First-principles data

[DFT (r2SCAN)] Ca₂RhCu₃Ge₄ in P4̄m2, No. 115: Ca 3d partial density of states at the Fermi level per eV per Ca atom = 0.35, Rh 4d partial density of states at the Fermi level per eV per Rh atom = 0.90, Cu 3d partial density of states at the Fermi level per eV per Cu atom = 0.13, Ge 4s partial density of states at the Fermi level per eV per Ge atom = 0.058, Ge 4p partial density of states at the Fermi level per eV per Ge atom = 0.42